Calculated properties

Task: estimate the ωB97X-D3(BJ) result for gaseous Zn(GeH3)Cl⁺ (doublet, cation of: chloro(germyl)zinc).
Answer: Zn-Ge distance 2.673 Å, Zn-Cl distance 2.065 Å and Cl-Zn-Ge angle 180 degrees